Within r2SCAN molecular dynamics, the recoil ejection of HfF5 from the surface of monoclinic HfO$_2$($\bar{1}$11) after fluorination to a coverage of 18.3 F/nm² (Hf at z$_{top}$ − 1.78 Å (z$_{top}$ = highest atom), HfF$_5$ kicked as one unit along the outward normal with its shared ligands, bonded to the surface via 3 Hf-O and 7 F-Hf, A = 1.31 nm², T = 0 K, 11.4 eV recoil, single trajectory, fragment = kicked atoms + ligands that went with them − any that came off) (remark: may be off, as the trajectory didn't conserve energy well) is found to have a magnetic moment within the departing fragment's atomic spheres (at 20.04 fs) of 0.00 μB, a magnetic moment within the departing fragment's atomic spheres (at 44.04 fs) of 0.00 μB, a magnetic moment within the departing fragment's atomic spheres (at 74.04 fs) of 0.00 μB, a magnetic moment within the departing fragment's atomic spheres (at 109.49 fs) of 0.00 μB, a magnetic moment within the departing fragment's atomic spheres (at 157.51 fs) of 0.00 μB and a magnetic moment within the departing fragment's atomic spheres (at 214.01 fs) of 0.00 μB. The recoil ejection of AlF from the surface of fluorinated α-Al2O3(0001), with 15.3 bridging F per nm², then modified (O replaced by 2 F: 4.4 per nm²) (kick along the outward normal to the group AlF as a whole with ligands that it shared with its neighbours, which has 5 Al-F and 1 F-Al bonds to the surface and whose Al lies 1.17 Å below the highest atom, 1.37 nm² cell at 0 K, one trajectory after a recoil of 10.09 eV, the departing fragment being the kicked atoms with any ligands that hung on them, less any that have broken away) was studied in r2SCAN molecular dynamics, where its magnetic moment within the departing fragment's atomic spheres (at 8.42 fs) equals 0.00 μB, its magnetic moment within the departing fragment's atomic spheres (at 18.11 fs) equals 0.00 μB, its magnetic moment within the departing fragment's atomic spheres (at 28.96 fs) equals 0.00 μB, its magnetic moment within the departing fragment's atomic spheres (at 44.21 fs) equals 0.00 μB, its magnetic moment within the departing fragment's atomic spheres (at 62.19 fs) equals 0.00 μB and its magnetic moment within the departing fragment's atomic spheres (at 80.76 fs) equals 0.00 μB. The recoil ejection of Zn from the surface of HF-modified (3.4 nm⁻²) reconstructed a-InGaZnO$_4$ surface with OH (kick along the outward normal to the Zn atom, which has 3 Zn-O and 1 Zn-F bonds to the surface and lies 1.29 Å below the highest atom, 1.16 nm² cell at 0 K, one trajectory after a recoil of 10.38 eV, the departing fragment being the kicked atoms with any ligands that hung on them, less any that have broken away) was studied in r2SCAN molecular dynamics (remark: may be off, as the trajectory didn't conserve energy well; a learned potential made the glass), where its magnetic moment within the departing fragment's atomic spheres (at 10.3 fs) equals 0.00 μB, its magnetic moment within the departing fragment's atomic spheres (at 19.3 fs) equals 0.00 μB, its magnetic moment within the departing fragment's atomic spheres (at 29.8 fs) equals 0.00 μB, its magnetic moment within the departing fragment's atomic spheres (at 41.8 fs) equals 0.00 μB, its magnetic moment within the departing fragment's atomic spheres (at 58.3 fs) equals 0.00 μB and its magnetic moment within the departing fragment's atomic spheres (at 104.82 fs) equals 0.00 μB. Within r2SCAN molecular dynamics, the recoil ejection of SiI from the surface of H-passivated Si(100)-2×1 (one H on every dimer atom) after H-to-I exchange at an areal density of 5.1 nm⁻² (kick along the outward normal to the group SiI as a whole, which has 3 Si-Si bonds to the surface and whose Si lies 2.35 Å below the highest atom, 1.18 nm² cell at 0 K, one trajectory after a recoil of 28.13 eV, the departing fragment being the kicked atoms with any ligands that hung on them, less any that have broken away) is found to have a magnetic moment within the departing fragment's atomic spheres (at 66.31 fs) of 0.05 μB, a magnetic moment within the departing fragment's atomic spheres (at 76.52 fs) of 0.06 μB, a magnetic moment within the departing fragment's atomic spheres (at 127.59 fs) of 0.50 μB and a magnetic moment within the departing fragment's atomic spheres (at 142.76 fs) of 0.56 μB.